Simulation summary

Crystal & Symmetry & experiment & Functional & Result \\
\hline
tetragonal Th$_{16}$As$_2$O$_{29}$ & I$\bar{4}$2m & - & r²SCAN & ρ 9.56 g/cm^3; energy relative to competing phases 153 meV per atom; cohesive energy per atom 7.74 eV per atom \\
hexagonal SnCu$_2$ & P6$_3$/mmc & - & r²SCAN+rVV10 & ρ 8.83 g/cm^3; energy relative to competing phases 207 meV per atom; cohesive energy per atom 3.71 eV per atom; Fermi-level density of states 0.28 per eV per atom \\
monoclinic CuYCaCl$_6$ & C2 & - & r²SCAN+rVV10 & ρ 2.81 g/cm^3; cohesive energy per atom 4.27 eV per atom \\
PbPdO2 & Imma & - & r²SCAN+rVV10 & ρ 9.59 g/cm^3; energy relative to competing phases -22 meV per atom; cohesive energy per atom 4.25 eV per atom \\
orthorhombic Pt$_2$AcSi & Cmcm & - & r²SCAN & ρ 12.69 g/cm^3; energy relative to competing phases -43 meV per atom; cohesive energy per atom 6.09 eV per atom; Fermi-level density of states 0.47 per eV per atom \\
PrPt3B & P4mm & - & r²SCAN & ρ 14.78 g/cm^3; energy relative to competing phases -35 meV per atom; Fermi-level density of states 0.12 per eV per atom \\
trigonal IrSrBaK & P3m1 & - & r²SCAN & ρ 3.93 g/cm^3; energy relative to competing phases 139 meV per atom; cohesive energy per atom 3.02 eV per atom; Fermi-level density of states 0.64 per eV per atom \\
rhombohedral FrSbO$_3$ & R$\bar{3}$ & - & rev-vdW-DF2 & ρ 5.89 g/cm^3; energy relative to competing phases -12 meV per atom \\
U2Fe4GeSi3 & Amm2 & - & r²SCAN & ρ 8.90 g/cm^3; energy relative to competing phases 1 meV per atom; cohesive energy per atom 5.13 eV per atom; Fermi-level density of states 0.55 per eV per atom \\
trigonal lead dioxide & P$\bar{3}$m1 & PbO2 (P42/mnm): density 9.4 g/cm³ (298 K) & optB86b-vdW & ρ 8.93 g/cm^3; energy relative to competing phases 118 meV per atom \\
tetragonal Li$_3$NaO$_2$ & P$\bar{4}$m2 & - & r²SCAN & ρ 2.17 g/cm^3; energy relative to competing phases 109 meV per atom \\
tetragonal Ga$_4$Pt$_3$LiCs & P4/mmm & - & PBE & ρ 8.37 g/cm^3; energy relative to competing phases 70 meV per atom; cohesive energy per atom 3.76 eV per atom; Fermi-level density of states 0.37 per eV per atom \\